When TiTc2Si in Fm-3m is calculated with r2SCAN, the bulk modulus is 246 GPa. When Ba₃LaLu₂ScO₉ in I4mm is calculated with r2SCAN, the bulk modulus is 110 GPa. We ran r2SCAN on AgMn₄O₈ in Cm and found that its ΔEf is -1.84 eV per atom. When ZnBe₂O₃ in Imm2 is calculated with r2SCAN, the bulk modulus is 194 GPa. When Rb4Pd in P-3m1 is calculated with a learned potential, harmonic, on a structure that the potential relaxed and DFT didn't, the wavenumber of the lowest-lying q = 0 optical phonon computed with an ML potential (negative for an unstable mode) is 5 cm-1, the MLIP highest zone-center phonon frequency without the non-analytical correction is 152 cm-1, the minimum phonon frequency over cell-doubling q-points with a machine-learned interatomic potential (negative values denote imaginary frequencies) is 3 cm-1, the MLIP minimum phonon frequency ω_min (negative if imaginary, otherwise 0) is 0 cm-1, the upper limit of the phonon spectrum predicted by an ML potential is 163 cm-1 and the average vibrational frequency calculated with a machine-learned force field is 53 cm-1. We ran derived from AMSET without the carriers' screening of phonons (r2SCAN's bands fitted to HSE06's, with spin-orbit coupling), and from the phonons' Boltzmann equation (r2SCAN) on 6H-silicon carbide and found that its p-type zT_max at 900 K with κ_lat extrapolated from 300 K is 0.020. When CaNiO3 in Cmcm is calculated with r2SCAN, the ΔEf is -1.84 eV per atom. We ran r2SCAN+U on TlCuO in Cmcm and found that its average volume per atom is 19.0 Å³ per atom. We ran r2SCAN on the (102) facet of Na₇Ca₂Pd in P4/mmm and found that its surface energy γ is 0.35 J/m^2. When the (121) facet of Sc₆Au₅ in Immm is calculated with r2SCAN, the surface energy γ is 1.29 J/m^2. We ran r2SCAN+rVV10 on Na₉RhSi₆O₁₈ in R3 and found that its net magnetization is 0.00 μB per atom. We ran r2SCAN+rVV10, from the Fermi surface on TlSb₂O₆ in P3̄1m and found that its average plasma frequency is 2.59 eV. We ran r2SCAN on CuZr₂N₃ in R3̄m and found that its calculated energy gap is 1.67 eV. When La₃NdNi₂Ti₂O₁₂ in P1̄ is calculated with r2SCAN (remark: 4f levels left out), the calculated energy gap is 1.70 eV. We ran r2SCAN+rVV10, from the optical spectrum on MgHf₃S₆ in I4₁/amd and found that its Drude plasma energy ħω_p is 2.39 eV. We ran Boltzmann equation in PET-OMat, on a structure that the potential relaxed and DFT didn't on CuHgO₂ in C2/m (temperature: 300, grain: 50) and found that its coherence fraction κC/κL at 300 K (MLIP, BTE) is 1.16 %, its relative weight of the four-phonon channel in the scattering of phonons that carry heat, from MLIP-based Boltzmann transport at 300 K is 12.4 %, its phonon mean-free-path at a normalised accumulated thermal conductivity of 0.5 at 300 K (Peierls–Boltzmann equation, ML interatomic potential) is 26.0 nm, its BTE-calculated a-axis lattice thermal conductivity κL at T = 300 K using a machine learning potential (MLP) is 3.23 W/m-K, its κph,b (300 K, MLIP + BTE) is 16.88 W/m-K and its phonon thermal conductivity along the c axis at 300 K from the BTE with an ML potential is 10.36 W/m-K.